Calculated properties

Formula, Space group, Functional, Result
Ta2Ni3Al, "P63/mmc, No. 194", r2SCAN meta-GGA, electron occupation of the 5d subshell per tantalum atom 4.1; Ta 5d-band center vs. E_F (occupied states) -2.45 eV; electron occupation of the 3d subshell per nickel atom 8.8; Ni 3d-band center vs. E_F (occupied states) -2.49 eV; electron occupation of the 3p subshell per aluminum atom 2.6; Al 3p-band center vs. E_F (occupied states) -3.71 eV
PdSbO4, "I41md, No. 109", r2SCAN meta-GGA, electron occupation of the 4d subshell per palladium atom 8.1; Pd 4d-band center vs. E_F (occupied states) -3.91 eV; electron occupation of the 5s subshell per antimony atom 0.7; Sb 5s-band center vs. E_F (occupied states) -10.04 eV; electron occupation of the 5p subshell per antimony atom 1.1; Sb 5p-band center vs. E_F (occupied states) -6.79 eV
ZnSb2O3Cl2, Pnma, r2SCAN+rVV10, electron occupation of the 3d subshell per zinc atom 10; band center ε_3d − E_VBM of occupied Zn states -4.93 eV; electron occupation of the 5s subshell per antimony atom 1.6; band center ε_5s − E_VBM of occupied Sb states -5.50 eV; electron occupation of the 5p subshell per antimony atom 1.5; band center ε_5p − E_VBM of occupied Sb states -3.09 eV
Rb2PbCoO4, "I-4, No. 82", r2SCAN+U, electron occupation of the 4p subshell per rubidium atom 6.0; band center ε_4p − E_VBM of occupied Rb states -10.43 eV; electron occupation of the 6s subshell per lead atom 1.0; band center ε_6s − E_VBM of occupied Pb states -7.52 eV; electron occupation of the 6p subshell per lead atom 1.0; band center ε_6p − E_VBM of occupied Pb states -3.62 eV
Y2AuGa3, "Cm, No. 8", r2SCAN meta-GGA, electron occupation of the 4p subshell per gallium atom 2.4; Ga 4p-band center vs. E_F (occupied states) -3.02 eV
Ca2Mg5Ag5, "Pmmm, No. 47", r2SCAN meta-GGA, electron occupation of the 4d subshell per silver atom 9.9; Ag 4d-band center vs. E_F (occupied states) -5.15 eV
HoNiAl4, "Cmcm, No. 63", r2SCAN meta-GGA, electron occupation of the 5d subshell per holmium atom 2.4; Ho 5d-band center vs. E_F (occupied states) -2.60 eV; electron occupation of the 3d subshell per nickel atom 8.9; Ni 3d-band center vs. E_F (occupied states) -2.63 eV; electron occupation of the 3p subshell per aluminum atom 2.2; Al 3p-band center vs. E_F (occupied states) -3.58 eV
MgCoZn2, "I4/mmm, No. 139", r2SCAN meta-GGA, electron occupation of the 3d subshell per cobalt atom 8.1; Co 3d-band center vs. E_F (occupied states) -1.92 eV; electron occupation of the 3d subshell per zinc atom 10; Zn 3d-band center vs. E_F (occupied states) -7.47 eV